First-principles data

With PBE, we obtain for Fe substituting for Ni in NiAl (P4/mmm) (under -1% of biaxial strain in the (001) plane, 25% Fe) a N(E) within ~0.4 eV of EF of 0.460 states/eV per atom, a spin polarization around the Fermi energy of 17.44 %, a net μ_spin per cell of 1.24 Bohr magnetons and a largest local spin magnetic moment μ_spin of 1.168 Bohr magnetons.
Calculations on Hf2Zr4CN5 (C2/m) with LDA yield a N(E) within ~0.4 eV of EF of 0.297 states/eV per atom.
Calculations on Al substituting for Ge in MnNiGe (P63/mmc) (under -2% of biaxial strain in the (0001) plane (on the ordered crystal's own axes), 8.33% Al) with PBE yield a N(E) within ~0.4 eV of EF of 0.671 states/eV per atom, a spin polarization around the Fermi energy of -17.84 %, a net μ_spin per cell of 33.08 Bohr magnetons and a largest local spin magnetic moment μ_spin of 2.767 Bohr magnetons.
With PBEsol, we obtain for the neutral point defect v_W in δ-tungsten mononitride (calculated in a cell of 36 atoms) a N(E) within ~0.4 eV of EF of 0.419 states/eV per atom.
With LDA, we obtain for the neutral point defect v_N in rock-salt hafnium(III) nitride (Fm-3m) (calculated in a cell of 32 atoms) a N(E) within ~0.4 eV of EF of 0.323 states/eV per atom.
Calculations on the neutral point defect v_Sb (site 2 of 2) in triclinic ordered GaP0.25As0.25Sb0.5 (P1) (calculated in a cell of 32 atoms) with WC yield a N(E) within ~0.4 eV of EF of 0.116 states/eV per atom.
With PBE, we obtain for hexagonal ScCuSi (P-62m) a N(E) within ~0.4 eV of EF of 0.248 states/eV per atom.
With PBE, we obtain for rhombohedral ordered In0.5Ga0.5P (R-3m) a N(E) within ~0.4 eV of EF of 0.466 states/eV per atom.
With PBE, we obtain for the neutral point defect La_Au in tetragonal LaAu2Si2 (I4/mmm) (calculated in a cell of 25 atoms) a N(E) within ~0.4 eV of EF of 0.338 states/eV per atom.
Calculations on the point defect Al_Si (next to 6 Co, 1 Ru and 6 Si) in rhombohedral RuCo3Si4 (R3) (6.25% Al doping) with PBE (remark: doubtful) yield a N(E) within ~0.4 eV of EF of 0.501 states/eV per atom and a spin polarization around the Fermi energy of -32.98 %.
Calculations on Br substituting for Se (site 1 of 4) in Pt3TeSSe4 (Cm) (1 in 12) with rev-vdW-DF2 yield a N(E) within ~0.4 eV of EF of 0.341 states/eV per atom.
Calculations on a neutral Cu interstitial in NbSiC2 (R3m) (28-atom cell) with AM05 yield a N(E) within ~0.4 eV of EF of 0.357 states/eV per atom.
Calculations on cubic Pa3Sb4 (I-43d) with PBEsol yield a N(E) within ~0.4 eV of EF of 2.181 states/eV per atom.
Calculations on the neutral point defect v_Zr in hexagonal zirconium(III) nitride (P63/mmc) (36-atom supercell at +0.8% (0001) epitaxial strain) with PBEsol yield a N(E) within ~0.4 eV of EF of 0.275 states/eV per atom.
Calculations on Nb2MoN3 (P-6m2) with PBEsol (remark: doubtful) yield a N(E) within ~0.4 eV of EF of 0.314 states/eV per atom.
Calculations on NbC (P63/mmc) with PBEsol yield a N(E) within ~0.4 eV of EF of 0.490 states/eV per atom.
Calculations on Bi substituting for Mo in LiMoC2 (R-3m) (1 in 7) with r2SCAN (remark: doubtful: the cells may differ in a second way, such as a distortion that only some of them made, so their differences needn't come from the stated change) yield a N(E) within ~0.4 eV of EF of 0.479 states/eV per atom.
With LDA, we obtain for L12 Ag3In (remark: doubtful) a N(E) within ~0.4 eV of EF of 0.324 states/eV per atom.
With PBE, we obtain for the point defect Pt_Ag (next to 1 Ag, 7 Cu and 4 Sn) in monoclinic AuAg3Cu8Sn4 (Cm) (1 in every 6 substituted) a N(E) within ~0.4 eV of EF of 0.305 states/eV per atom.
Calculations on hexagonal TaMoS2Se2 (P-6m2) with SCAN (remark: doubtful) yield a N(E) within ~0.4 eV of EF of 0.378 states/eV per atom.
Calculations on the neutral point defect Hf_Mo in trigonal HfMoCN (P3m1) (calculated in a cell of 36 atoms) with PBE yield a N(E) within ~0.4 eV of EF of 0.407 states/eV per atom.
With PBE, we obtain for tetragonal PtAu (P4/mmm) a N(E) within ~0.4 eV of EF of 0.790 states/eV per atom.
With PBEsol, we obtain for the neutral point defect v_Th in tetragonal thorium disilicide (I41/amd) (calculated in a cell of 30 atoms) a N(E) within ~0.4 eV of EF of 0.658 states/eV per atom.
With rev-vdW-DF2, we obtain for the neutral point defect v_Se in NaCl-type lanthanum monoselenide (calculated in a cell of 32 atoms) a N(E) within ~0.4 eV of EF of 0.537 states/eV per atom.